DFT results

2H-MoS2 (P63/mmc) substitutionally doped with oxygen to 3.7×10²⁰ cm⁻³ (1% of the sulfur sites), bulk layered material, ordered neutral dopants, lattice constants fixed at pristine r2SCAN+rVV10 values, SOC neglected; LAK on r2SCAN+rVV10 geometries (remark: not checked against measurements); energy of the conduction valley at K relative to the band edge (undoped host) 0.039 eV; change on doping in the energy of the conduction valley at K relative to the band edge -0.033 eV